- SiBr4 (I-42m): r2SCAN+D3(BJ) lowest optical phonon at the zone centre (negative if imaginary) 38.64 cm⁻¹
- BeMg4SSe4 (R3m): r2SCAN meta-GGA lowest optical phonon at the zone centre (negative if imaginary) 36.20 cm⁻¹, mean electronic relative permittivity 4.404, long-wavelength refractive index (mean over directions) 2.099, birefringence (extraordinary less ordinary index) -0.022